crystal; symmetry; functional; remark; E_form [eV per atom]
Zr2AgAuZn2; P-6m2; r²SCAN+rVV10; doubtful: it includes the strain energy of another functional's geometry; -0.35
NaLi2BiBr6; R-3; PET-OMat-S (machine-learned potential); -; -1.37
SiGe3S8; P1; DFT-LDA; doubtful: it includes the strain energy of another functional's geometry; -0.47
Sc2Y; I4/mmm; DFT-LDA; -; 0.05